First-principles data

HSE run on Sc6WSb2 in P31m, neutral Sb-on-Sc antisite (12-fold site), 27-atom cell finished: calculated energy gap between occupied and unoccupied states = 0.000 eV